First-principles data

* a-Al<sub>2</sub>O<sub>3</sub> with a surface OH coverage of 7.2 per nm², reaction C7H18NO3Si* + H* → C7H19NO3Si at a full inhibitor layer of (3-aminopropyl)triethoxysilane (bound by APTES + H* → SiC7H18NO2* + C2H6O; 0.9 per nm²), 1.11 nm² cell: transition-state theory on HSE06-D3(BJ)//r2SCAN+rVV10 (remark: r2SCAN+rVV10 missed its lab check on layers' densities and losses; one patch of a glass that a learned potential made; the slab has a lower form) log10 of the net rate per site in s⁻¹, ignoring competing reactions (150 °C) -10.5, log10 of the net rate per site in s⁻¹, ignoring competing reactions (250 °C) -4.5, log10 of the net rate per site in s⁻¹, ignoring competing reactions (350 °C) -0.4, log10 of the net rate per site in s⁻¹, ignoring competing reactions (450 °C) 2.5